First-principles data

Calculations on the etch step HF(g) → F (on 3 Re) + H (on 3 Re) (HF breaking its H-F bond) on bare Re(0001) (1.05 nm² cell) with rev-vdW-DF2//r2SCAN+rVV10 (remark: not checked against measurements) yield an adsorption energy before reaction (negative if bound) of -0.22 eV and a reaction energy (from the separated reactants to the product) of -1.20 eV.

With r²SCAN, we obtain for Lu-substituted wurtzite AlN (33.3% cation-site substitution) (zero stress, one Al32Lu16N48 special quasirandom structure (SQS)) (remark: not checked against measurements) a lattice constant a of 3.316 Å and a lattice constant c of 5.126 Å.

Calculations on a theta-Al2O3 (001) slab model (space group C2/m, 6 cation layers, no substrate) (orientation referred to a 11.8 Å × 2.9 Å × 5.6 Å cell, 2×1 periodic cell, after adsorption of 3 H2O per 34 Å² on each face) with one-shot HSE06 on r2SCAN+rVV10 orbitals and geometries (remark: not checked against measurements; some molecules are loosely bound and turn easily; sensitive to the arrangement of H) yield a change in ionisation energy from the bare film (from the bulk band edge, mean of both faces) of -1.01 eV.

With PBEsol on r2SCAN+rVV10 geometries, we obtain for a perovskite cell of 8 SrTiO3 units with 4 of its strontium atoms replaced by calcium (single SQS, fully relaxed, space group Pmm2, pseudocubic a ≤ b ≤ c) (remark: not checked against measurements) a mean Born effective charge of Ti along a of 6.83 e, a mean Born effective charge of Ti along b of 6.78 e, a mean Born effective charge of Ti along c of 5.76 e, a mean Born effective charge of O along a of -3.12 e, a mean Born effective charge of O along b of -3.10 e and a mean Born effective charge of O along c of -2.78 e.

Calculations on the electron-induced heterolytic dissociation AlH2(PH3) → AlH2⁻ + PH3⁺ in the gas phase with CCSD(T)//ωB97X-D3(BJ) (remark: not checked against measurements) yield a thermochemical threshold energy at 0 K of 9.26 eV.

With r2SCAN on HSE06 geometries, we obtain for substitutional Al paired with Co in an interstitial position (Al_Si–Co_i) in diamond cubic Si (charge 0, spin 1, about C3v symmetry, nucleus: Co with 1 Al at 2.42 Å and 9 Si at 2.47 to 2.77 Å, part of the defect and with the most spin) (remark: not checked against measurements) a quadrupole coupling eQVzz/h of ⁵⁹Co of 7.21 MHz.

With a mean-field microkinetic model on rev-vdW-DF2 (worse than guessing on published processes), we obtain for PtSi thermal ALD (Pt(acac)2 → SiH3Cl) on PtSi(011) (Si-terminated, b < a < c) (doses: 10 Pa for 2 s then 100 Pa for 10 s, with 5 s purges, acac: acetylacetonate) (remark: this model missed its lab check; the model has no sink for the precursor's carbon, so any that stays limits growth; saturation is unsure, as dense layers rebuild the surface; no growth of PtSi, with solid SiO2 favoured; that may be false, as this functional puts deposition too far uphill; not yet steady) a net Pt growth per cycle (200 °C) of 0.00 atoms/nm² and a net Si growth per cycle (200 °C) of 0.00 atoms/nm².

With RPBE on rescaled rev-vdW-DF2 geometries, we obtain for O in place of one Co atom 0.2 Å below the Al/Co-terminated CoAl(110) surface (O relaxes off the site) (remark: the same calculation in rev-vdW-DF2 missed its lab check on pure metals; metastable, as the impurity lies lower away from the site) a substitution energy (O taken from gaseous H2O minus H2, Co returned to ferromagnetic solid Co) of 0.20 eV and a segregation energy (from the like site 4.1 Å deep, negative if this site is favored) of -1.96 eV.

Calculations on H3PO4 attack on a Ti(OH)2F-OTi(OH)3 cluster representing TiO2 with Ti–O bond rupture in aqueous medium (3 extra explicit H2O, [etchant] = 1 M, incoming ligand coordinates to the metal first) with r2SCAN-D4/SMD//B3LYP-D4 (remark: this method missed its lab check; rough, as its top isn't a saddle; the metal has fewer neighbors than in many solids, so may react far more easily than its film; the metal may hold too few waters; ωB97M-V's barriers on metals are below measured ones; forms with a further bridge, which can be much lower, were left out) yield a Gibbs energy barrier at 25 °C (largest rise from the reactants or any minimum reached first, even off the path) of 55.4 kJ/mol and a log10 of the Eyring rate per bond in s⁻¹ (25 °C, 1 mol/L of etchant) of 3.1.

With optB88-vdW//rev-vdW-DF2, we obtain for the elementary step MoO2(NH2)Cl* → MoO2(NH)Cl* + H* on β-Mo2N(001) (Mo/N termination) (remark: the same calculation in rev-vdW-DF2 missed its lab check) an activation barrier from the adsorbed reactant of 1.58 eV.

With rev-vdW-DF2, we obtain for the reaction Ni(dmap)* → Ni(CH3N(CH3)CH2C(CH3)O)* + H* on Al/Ni-terminated NiAl(110) (dmap: 1-dimethylamino-2-propoxide) (remark: this method missed its lab check; the barrier may be too low, as DFT didn't follow the whole path) an activation barrier from the adsorbed reactant of 1.06 eV.

Calculations on Al (Fm-3m, cubic) (isotropic in-plane tensile strain, (110) orientation, out-of-plane lattice spacing optimized) with r²SCAN yield a mean in-plane true stress (at 12% biaxial strain) of 11.6 GPa.